DFT results

With r2SCAN-D4/SMD//B3LYP-D4 with no outer waters, we obtain for the aqueous equilibrium [Ag(C2O4)(H2O)2]⁻ + C2O4²⁻ ⇌ [Ag(C2O4)2]³⁻ + 2 H2O (ligand, in any protonation state: oxalate) (remark: the same calculation in ωB97M-V/SMD missed its lab check; the method's mean absolute error on like measurements is 10.1 log units) a log10 of the binding constant at 25 °C of 4.8.
Calculations on substitutional Os (Os_C) in cubic C (space group Fd3̄m) (charge -1, spin 1/2, about C3v symmetry, nucleus: C with 4 C at 1.52 to 1.55 Å, 4.03 Å from the atom with the most spin, mean of 3 alike) with DD-PBE0 on HSE06 geometries yield an isotropic ¹³C hyperfine coupling a of 24.5 MHz, an axial ¹³C hyperfine coupling b (A∥ = a + 2b) of 1.36 MHz and a net spin on the atom (in its Voronoi cell) of 0.013 electrons.
With r2SCAN+rVV10, we obtain for cluster of 2 Re atoms on Al(111) (remark: this method missed its lab check; reactions weren't searched for, so a lower one may exist) an energy of a form that breaks surface bonds, relative to the lowest intact form of -3.19 eV.
Calculations on an ordered monolayer of the aminosilane C14H16F17NSi (O-H* + R-SiMe2(NMe2) → O-SiMe2R* + HNMe2, R = 1H,1H,2H,2H-perfluorodecyl) on fully OH-capped 4H-SiC(0001) surface, one OH per topmost Si (2.44 molecules per nm², 1 per cell) with rev-vdW-DF2 (remark: this kind of calculation missed its lab check; on the hexagonally stacked one of this polytype's two terraces; such tilts were far too large) yield a tilt of the tails from the surface normal of 47 degrees.
Calculations on the Zn-H pair (Zn_Al–Hᵢ) in alpha-Al₂O₃ (space group R3̄c) (net spin 1 μB at charge -1 and 0 μB at charge -2) with HISS (remark: one charge is never the lowest (negative U); the pair isn't bound at some charges; this method missed its lab check) yield a transition level above valence band (-1/-2) of 5.90 eV and a transition level below conduction band (-1/-2) of 3.55 eV.
Calculations on the Ga-Te pair (Ga_As–Te_As) in GaAs (charge 0, spin 1/2, about Cs symmetry, nucleus: Ga with 4 As at 2.46 Å, 6.18 Å from the atom with the most spin) with DD-PBE0 on HSE06 geometries (remark: the isotropic part lacks core polarization) yield an isotropic ⁶⁹Ga hyperfine coupling a of 40.1 MHz and an axial ⁶⁹Ga hyperfine coupling b (A∥ = a + 2b) of 7.19 MHz.
Calculations on an O atom (bonded to 1 H at 0.97 Å and 2 Hf at 2.24 to 2.31 Å; bonded to the added H; 0.3 Å into the amorphous HfO2 from the interface) at an O vacancy with added 2 H (charge +4; 0.5 Å into the amorphous InGaZn4O7 from the interface) in a stack of a-HfO₂/a-InGaZn₄O₇ stack with HSE06 ΔSCF (remark: atoms' shifts narrowly missed their lab check; one small model of the interface; includes a wider rearrangement of the stack; an unsure alignment; atoms move off their sites; the passivant doesn't stay bonded at the defect; the defect has rebonded away from its first site) yield a core-level O 1s binding-energy shift (relative to the mean line inside the amorphous HfO2 without the defect) of 2.46 eV.
With harmonic transition-state theory on RPBE//rev-vdW-DF2, we obtain for the Si₂H₆* → SiH₃SiH₂* + H* step on CsCl-type RuSi(110) with Ru/Si termination and a tmm precoverage of 2.1 nm⁻² (0.97 nm² cell, tmm: trimethylenemethane) (remark: a bond is so stretched that an adsorbate may be little more than its pieces) a log10 of the backward rate constant in s⁻¹ (300 °C, per site at unit coverages) of 6.3.
With r2SCAN with a full core hole, we obtain for an O atom (neighbours Ga at 1.85 Å (which has 4 O), Ga at 1.88 Å (4 O), Ga at 1.92 Å (5 O)) in non-crystalline Ga₂O₃ (defect-free, quenched sample 8, 1 eV broadening, energy scale calibrated to ZnO's measured peak) (remark: not checked against measurements; a learned potential made the glass) a peak cross-section of the O K-edge absorption (1st of 4 peaks) of 1.09 Mb, a peak cross-section of the O K-edge absorption (2nd of 4 peaks) of 1.10 Mb, a peak cross-section of the O K-edge absorption (3rd of 4 peaks) of 1.09 Mb and a peak cross-section of the O K-edge absorption (4th of 4 peaks) of 0.32 Mb.
Calculations on the reaction As-As + HCl → As-Cl + H-As of one molecule with one As-As bond in amorphous As2Se3 (at one 2.53 Å bond picked for a low product, with the attacked As bonded to 2 Se and 1 As, and the leaving As to 1 Se and 2 As at angles of 85° and 95° to the bond) with PBE0-D3(BJ) on r2SCAN+rVV10 geometries (remark: not checked against measurements; a learned potential made the glass) yield an energy of the molecule beside the bond before it reacts (relative to the free gas and the empty glass) of -0.07 eV.
Calculations on zinc blende GaN co-doped with 4.17% Li and 4.17% P on the cation sites (stress-free, one quasi-random Ga44Li2P2N48 cell) with HSE06 on r2SCAN+rVV10 geometries (remark: this method missed its lab check) yield a calculated band gap (counting any defect levels) of 1.72 eV.
Calculations on the aqueous cleavage of the Si-O bond of the silicon oxynitride cluster model Si(NH₂)(OH)₂-OSiH₃ by HF₂⁻ with NH₄⁺ (3 further explicit waters, etchant at 1 mol/L, its parts already together, an alternative to the lowest path found, associative path) with r2SCAN-D4/SMD//B3LYP-D4 (remark: this method missed its lab check; the vibrations don't confirm a saddle) yield a Gibbs energy barrier at 25 °C (largest rise from the reactants or any minimum reached first) of 63.1 kJ/mol.